* Ni4AgPdSn8 (space group C2/m), -3% (001) biaxial strain: DFT-PBEsol volume 19 Å³ per atom
* Bi2WO6 (space group Aea2), -4.5% (001) biaxial strain: r2SCANh theoretical band gap 3.1 eV
* V2TiReS8 (space group Pmm2), Pmm2 order with 57% unlike pairs: DFT-r2SCAN density of states within about 0.4 eV of the Fermi level 0.197 states/eV per atom, spin polarisation near the Fermi level 50.51 %, largest spin moment on one atom 0.899 μB
* Y2ScAlN4 (space group C2/m): mTASK theoretical band gap 1.3 eV
* AgAl3As2Se2 (space group P-4m2): DFT-PBEsol volume 24 Å³ per atom
* Sr12Ag2InGa (space group Cmmm): DFT-PBEsol density of states within about 0.4 eV of the Fermi level 0.955 states/eV per atom
* CaZrN2 (space group R-3m): DFT-PBEsol lowest optical phonon at the zone centre (negative if imaginary) 145.8 cm⁻¹
* Cd3S2Te (space group P6_3mc): DFT-PBEsol volume 28 Å³ per atom